Computed values

| compound | symmetry | functional | density of electronic states at ε$_{F}$ [per eV per atom] |
|---|---|---|---|
| hexagonal Sc$_{3}$CoSn | P6$_{3}$/mmc | r2SCAN | 0.27 |
| orthorhombic SrPdCu$_{2}$Si | Imm2 | r2SCAN | 0.49 |
| monoclinic La$_{2}$C$_{2}$Cl | C2/c | r2SCAN | 0.25 |
| SrHf4S8 | C2/m | r²SCAN+rVV10 | 0.33 |
| tetragonal Ca$_{3}$Y$_{5}$ | P4/mmm | r2SCAN | 0.54 |
| tetragonal ZrMnRh$_{4}$Zn$_{2}$ | P4/mmm | r2SCAN | 0.46 |
| orthorhombic Hf$_{3}$Co$_{4}$P$_{4}$ | Immm | r2SCAN | 0.24 |
| orthorhombic Nb$_{3}$Ru$_{3}$Pd$_{2}$ | Pmmm | r2SCAN | 0.78 |
| hexagonal Ca$_{3}$Ag$_{2}$AuIn$_{3}$ | P$\bar{6}$2m | r2SCAN | 0.55 |
| tetragonal Sc$_{2}$RuZn$_{2}$ | I4/mmm | r2SCAN | 0.28 |
| orthorhombic Sc$_{6}$Mn$_{2}$Zn | Immm | r2SCAN | 0.91 |
| hexagonal La$_{2}$Co$_{12}$As$_{7}$ | P$\bar{6}$ | r2SCAN | 0.44 |
| tetragonal FePd$_{4}$Au$_{3}$ | P4/mmm | r2SCAN | 0.48 |
| monoclinic MnCoP$_{6}$ | C2/m | r2SCAN | 0.30 |
| orthorhombic Sr$_{2}$Pd$_{5}$Pt$_{5}$ | Pmmm | r2SCAN | 0.65 |
| monoclinic Rb$_{2}$Pd$_{2}$NpSe$_{4}$ | C2/m | r²SCAN+rVV10 | 0.41 |